Calculated properties

Within DD-PBE0 on HSE06 geometries, the (Ti_Hf + Sr_Hf) complex in ordered Hf0.5Zr0.5O2 in #7 (polar orthorhombic phase, Hf and Zr in alternate (001) planes, charge -1, spin 1/2, about C1 symmetry, nucleus: Hf with 7 O at 2.03 to 2.27 Å, 2.08 Å from the atom with the most spin) (remark: this charge is never the stable one; the isotropic part lacks core polarization) is found to have an isotropic ¹⁷⁷Hf hyperfine coupling a of -24.1 MHz and an axial ¹⁷⁷Hf hyperfine coupling b (A∥ = a + 2b) of 0.72 MHz.